First-principles data

We ran DFT-r2SCAN on LaTlInBiSe4 (P2/m) and found that its directional harmonic mean hole mass ⟨1/m_h*⟩⁻¹ is 0.334 mₑ, its G_Hill is 19.47 GPa, its polycrystalline Young's modulus (Hill) is 49.94 GPa, its ΔE_mix vs. P2/m LaIn2BiSe4 and P2/m LaTl2BiSe4 is 5.276 meV atom⁻¹, its ν_VRH is 0.282 and its speed of sound (longitudinal, polycrystalline) is 3.127 km/s. When Sn2SiSe3S (Cm) is calculated with DFT-HSE06, the computed band gap is 1.24 eV. When neutral interstitial hydrogen (H_i) in Pd3S8 (R-3) (in the sulfur-rich limit, using a cell of 33 atoms) is calculated with DFT-PBEsol, the formation energy is 0.33 eV. When Co4PtNi8 (C2/m) is calculated with DFT-PBEsol, the E_form is -0.01 eV atom⁻¹. We ran r²SCAN+SOC on HfZr4Zn(110) surface (P4/mmm) (8.9 Å thick) and found that its density of states N(E) averaged over approximately E_F ± 0.2 eV is 1.520 states/eV per atom. We ran DFT-HSE06 on a neutral Co vacancy (next to 6 Ga and 3 Hf) in Hf3Co2Ga4 (P3) (27-atom cell) and found that its density of states N(E) averaged over approximately E_F ± 0.4 eV is 0.341 states/eV per atom. When Na substituting for Sr (20-fold site) in Sr3Pd7In2 (R-3m) (1 in 12) is calculated with DFT-r2SCAN, the density of states N(E) averaged over approximately E_F ± 0.4 eV is 0.404 states/eV per atom. When a substitutional lithium atom (Li_V) in bcc vanadium (on 1 of 32 sublattice sites) is calculated with DFT-HSE06, the substitution energy E_sub is 1.66 eV. When ScRuPtSn(100) surface (I-4m2) (4.3 Å thick) is calculated with HISS, the computed band gap is 0.00 eV. We ran DFT-PBEsol on a phosphorus-for-oxygen substitution (P_O) (next to 4 Gd) in gadolinium titanate (Fd-3m) (on 1 of 28 sublattice sites) and found that its total magnetization of the cell is 57 μ_B and its max. atomic spin moment m_s is 6.853 μ_B. We ran DFT-PBEsol on Zr2PbC MAX phase(11-20) surface (8.4 Å thick) and found that its surface energy γ is 1.98 J/m2. We ran DFT (LDA) on a scandium-for-strontium substitution (Sc_Sr) in scheelite-type strontium molybdate (I4_1/a) (on 1 of 4 sublattice sites) and found that its computed widest band gap in the vicinity of the Fermi level is 3.092 eV and its computed HOMO-LUMO gap is 0.000 eV. When a lithium-for-platinum substitution (Li_Pt) in Rb2PtTe2 (C2/m) (on 1 of 7 sublattice sites) is calculated with DFT-PBEsol, the computed widest band gap in the vicinity of the Fermi level is 0.898 eV and the computed HOMO-LUMO gap is 0.000 eV. When TaMoSi2C4 (P3m1) is calculated with rev-vdW-DF2, the computed band gap is 0.00 eV. When a molybdenum-for-manganese substitution (Mo_Mn) in YbMnSb2 (P4/nmm) (on 1 of 8 sublattice sites) is calculated with BEEF-vdW (remark: doubtful: the pseudopotential, basis or grid may have caused an error; 4f moments left out), the total magnetization of the cell is 3.827 μ_B and the max. atomic spin moment m_s is 3.625 μ_B. When BaIrRhP2(100) surface (I-4m2) (7.8 Å thick) is calculated with DFT-r2SCAN (remark: doubtful: the cells may differ in a second way, such as a distortion that only some of them made, so their differences needn't come from the stated change), the work function is 3.84 eV. We ran rev-vdW-DF2 on In2Ga2TeS5 (Cm) and found that its E_form is -0.63 eV atom⁻¹. We ran DFT-HSE06 on a molybdenum-for-iron substitution (Mo_Fe) in CuFeSb (R-3m) (on 1 of 8 sublattice sites) and found that its density of states N(E) averaged over approximately E_F ± 0.4 eV is 0.321 states/eV per atom, its spin polarization near E_F is -16.07 %, its total magnetization of the cell is 17.97 μ_B and its max. atomic spin moment m_s is 2.878 μ_B. We ran DFT-PBEsol on dicobalt germanide(001) surface (P4/nmm) (11.7 Å thick) and found that its work function is 4.62 eV. We ran DFT-PBEsol on the (100) surface of In3NSb2 (I-4m2) (4.2 Å film) and found that its surface energy γ is 0.33 J/m2. When the (11-20) surface of BaZnOS (P3m1) (8.0 Å film) is calculated with HSE12, the computed band gap is 3.91 eV. Experimentally, bulk BaZnOS (orthorhombic) has a band gap of 3.9 eV. We ran DFT-PBEsol on PuGa6 (P4/nbm) (remark: not the ground state) and found that its density of states N(E) averaged over approximately E_F ± 0.4 eV is 1.171 states/eV per atom, its spin polarization near E_F is 74.64 % and its max. atomic spin moment m_s is 5.018 μ_B. We ran DFT (LDA) on PtPd2Ag6 (C2/m) (remark: doubtful) and found that its density of states N(E) averaged over approximately E_F ± 0.2 eV is 0.278 states/eV per atom. When a magnesium-for-ruthenium substitution (Mg_Ru) in CsCl-type ruthenium aluminide (on 1 of 32 sublattice sites) is calculated with TM, the density of states N(E) averaged over approximately E_F ± 0.4 eV is 0.733 states/eV per atom.